BEEF-vdW run on monoclinic ordered In₀.₅Al₀.₅Se (010) in Cc, No. 9, 4.3 Å film finished: computed minimum vertical band gap = 1.720 eV
HISS+SOC run on ZrGeSeTe3 in Cmc21, sheet, 1 layer finished: computed minimum vertical band gap = 1.669 eV
HSE06 run on I₅In₄Rb, slab cut parallel to the (100) plane, about 11 Å thick ({310} on the underlying cubic axes), with Au for the outermost In finished: computed minimum vertical band gap = 2.187 eV
GW (G₀W₀@r²SCAN) run on rhombohedral InSe finished: computed minimum vertical band gap = 1.380 eV [experiment: smallest direct gap = 1.35 eV (rhombohedral)]